DFT results

crystal & system & theory & remark & highest temperature of the ALD window (scanned from 50 to 400 °C) [°C] \\
\hline
thermal ALD of Rh on Rh(111) from Rh(EtCp)(CO)2, then CH3CH2I, then H2 & doses: 10 Pa for 2 s then 100 Pa for 10 s then 100 Pa for 10 s, with 5 s purges & a mean-field microkinetic model on RPBE//rev-vdW-DF2 (worse than guessing on published processes) & this model missed its lab check; the model has no sink for the precursor's carbon, so any that stays limits growth; no sign that the precursor is stable; near this end, growth that counts as self-limited may still rise with the dose & 125 \\
thermal ALD of ruthenium films on a (0001)-oriented Ru substrate by successive exposures to (EtCp)2Ru, O2 and H2 & doses: 10 Pa for 2 s then 100 Pa for 10 s then 100 Pa for 10 s, with 5 s purges & a mean-field microkinetic model on r2SCAN+rVV10//rev-vdW-DF2 (worse than guessing on published processes) & this model missed its lab check; the model has no sink for the precursor's carbon, so any that stays limits growth; no sign that the precursor is stable & 400 \\
thermal ALD of Ir on Ir(211) from Ir(C2H4)2Cp, then H2 & doses: 10 Pa for 2 s then 100 Pa for 10 s, with 5 s purges & a mean-field microkinetic model on r2SCAN+rVV10//rev-vdW-DF2 (worse than guessing on published processes) & this model missed its lab check; every site acts as a step edge in the model; the precursor already loosens a ligand as it lands; the model has no sink for the precursor's carbon, so any that stays limits growth; no sign that the precursor is stable; the window has gaps & 400 \\
thermal ALD of RhAl on Al/Rh-terminated RhAl(110) from Rh(C2H4)2Cp, then AlCl3, then H2 & doses: 10 Pa for 2 s then 100 Pa for 10 s then 100 Pa for 10 s, with 5 s purges & a mean-field microkinetic model on r2SCAN+rVV10//rev-vdW-DF2 (worse than guessing on published processes) & this model missed its lab check; the model has no sink for the precursor's carbon, so any that stays limits growth; no sign that the precursor is stable & 400 \\